DFT results

rVV10 gives La3Tl3Se2STe3 in Cm a hole effective mass (harmonic mean over directions) of 0.332 m_e.